Computed values

amorphous InGaZnO4 of low density (5.24 g/cm³), O vacancy (charge +1; the missing O was bonded to 1 In, 1 Ga and 1 Zn; nearest metals In at 1.8 Å, Zn at 2.1 Å, Ga at 2.8 Å, In at 3.0 Å and Ga at 3.3 Å) / DFT (r2SCAN) (remark: not checked against measurements; a learned potential made the glass; this form is never the stable one in HSE06) / second-moment width √M2 of the full In, Ga and H ESR hyperfine envelope 501.0 mT / standard deviation of the complete electron paramagnetic resonance line shape from hyperfine coupling to all indium, gallium and hydrogen nuclei but the single largest contributor 11.9 mT / fractional spin participation ratio in a supercell of approximately 170 atoms 0.029
amorphous SiO2 surface bearing 4.1 OH groups per nm², tetrakis(tert-butoxo)hafnium adsorbed on a full inhibitor layer of trimethoxy(propyl)silane (bound by Si(nPr)(OMe)3 + H* → SiC5H13O2* + CH4O; 2.8 per nm²), supercell area 1.45 nm², p_gas = 10 Pa / transition-state theory on rev-vdW-DF2//r2SCAN+rVV10 (remark: not checked against measurements; one patch of a glass that a learned potential made; the slab has a lower form; with estimated vibrations) / log10 of the equilibrium fractional coverage of the molecular (non-dissociated) precursor state at 250 °C, ignoring its reactions -10.3
amorphous multicomponent oxide with In, Ga and Zn cations in a mole ratio of 3:1:1, In atom (bonded to 5 O; 3.46 Å from the defect) at an O vacancy holding two H (charge 0; as two H on metals; the missing O was bonded to 3 In; nearest metals In at 2.0 Å, In at 2.2 Å, In at 2.5 Å, Zn at 2.6 Å and In at 3.6 Å) / LAK on r2SCAN geometries (remark: such values missed their lab check, which had only other elements; a learned potential made the glass) / C_Q (e²qQ/h) of ¹¹⁵In -306 MHz
Sc-terminated ScSi(010) slab with one Al atom substituted for Sc in its uppermost atomic plane, axes c < a < b / rev-vdW-DF2 (remark: this method missed its lab check on pure metals; reference state: run without spin, though it may be magnetic) / segregation energy E_seg with respect to the same type of site at a depth of 4.8 Å (negative if this site is favoured) -0.51 eV